First-principles data

DFT-r2SCAN predicts that interstitial H near the interfaces of the HfO2/SiO2 stack on Si(001) (4.8 Å into the amorphous HfO2 from interface 2, the first interface of SiO2 with HfO2, bonded to 1 O at charge +1, bonded to 3 Hf at charge -1, Fermi level at the VBM of Si, against H2 molecules) (remark: one site in one model; the H stays a proton, with its electrons on the stack's own atoms; not checked against measurements) has a formation energy for a defect charge of 0 of 1.81 eV.
optB88-vdW//rev-vdW-DF2 gives the reaction Ir(CH2CHCHCH2)(Cp)* → Ir(cyclo[CCHCHCHCH])(CH2CHCHCH2)* + H* on Ir(111) precovered with 1.9 (Cp) per nm² (cell cross-section 1.61 nm^2) (remark: the same calculation in rev-vdW-DF2 missed its lab check on clean surfaces' barriers; the layer has a lower arrangement that the search missed; it binds differently on the clean surface) a ΔE_a,app (covered − clean), with gas-phase reference states of -0.13 eV.
r2SCAN+rVV10 predicts that a C atom (bonded to H and 2 C) of intact adsorbed 2,2,6,6-tetramethyl-3,5-heptanedione (enol) on (2×2)-O/Ru(0001) (0.25 ML, hcp hollow) (surface coverage 0.57 nm⁻²) has a length of the C–H bond of 1.08 Å, a shortest C–C bond of 1.38 Å, a largest bonded C–C distance of 1.42 Å and a perpendicular height above the outermost heavy atom of the adsorbate-free substrate of 3.0 Å.
rev-vdW-DF2 predicts that the band of the Si-O stretch of OH bonded to Si (mixed with the motion of the slab's own bonds; 4 modes per cell) at the reacting site after the step O-H* + SiMe3(NEt2) → O-SiMe2(NEt2)* + CH4 on amorphous SiO2 with 4.1 OH per nm² (1.5 nm² cell) (remark: not checked against measurements; one small patch, and a learned potential made the glass; the product may have lower forms) has an absolute IR intensity A per cell (E-field perpendicular to the surface) of 140 km/mol.
TASK on r2SCAN geometries predicts that F-43m CdTe containing 9.0×10²⁰ cm⁻³ of I_Te defects (6.25% of Te sites) (periodic doping, neutral charge state, lattice vectors held at pristine r2SCAN+rVV10 values, SOC off) (remark: the same calculation in HSE06 missed its lab check; the sampled k-points may miss some valleys) has a Fermi level relative to the valence band maximum of 2.992 eV, a blue shift of the absorption edge of 1.133 eV, a m*_opt (electrons) of 0.427 m₀ and an unscreened free-carrier plasma energy of 1.71 eV.
DFT-r2SCAN predicts that La on Hf's site next to Ti on Hf's site in HfZrO4 (Pc) (polar orthorhombic phase, Hf and Zr in alternate (001) planes, charge -1) has a net atomic charge from Bader analysis for one O atom 1.0 Å from the center of the defect of -1.21 e, a net atomic charge from Bader analysis for one O atom 2.3 Å from the center of the defect of -1.30 e, a q_Bader(O) averaged over 2 atoms 2.5 Å from the defect center of -1.30 e, a net atomic charge from Bader analysis for one O atom 2.6 Å from the center of the defect of -1.31 e, a net atomic charge from Bader analysis for one O atom 2.8 Å from the center of the defect of -1.30 e and a q_Bader(O) averaged over 2 atoms 3.1 Å from the defect center of -1.34 e.
RPBE gives zirconium carbide (ZrC) (Fm-3m) (tensile loading in the [100] direction, uniaxial stress state) (remark: past the first instability in r2SCAN) a σ_true at 10% tensile strain of 23.2 GPa, a σ_true at 12.5% tensile strain of 25.4 GPa, a σ_true at 15% tensile strain of 26.8 GPa, a σ_true at 17.5% tensile strain of 27.5 GPa, a σ_true at 20% tensile strain of 27.7 GPa and a σ_true at 22.5% tensile strain of 27.4 GPa.
r2SCAN molecular dynamics gives the recoil ejection of O from the surface of amorphous HfO2 with 6.7 OH per nm² (kick along the outward normal to the O atom, which has 3 O-Hf bonds to the surface and lies 3.17 Å below the highest atom, 1.19 nm² cell at 0 K, one trajectory after a recoil of 12.65 eV) (remark: a learned potential made the glass) a normal kinetic energy of the O atom at 43.98 fs of 2.72 eV, a normal kinetic energy of the O atom at 52.97 fs of 2.45 eV, a normal kinetic energy of the O atom at 61.97 fs of 2.24 eV, a normal kinetic energy of the O atom at 72.47 fs of 2.07 eV and a normal kinetic energy of the O atom at 82.97 fs of 1.95 eV.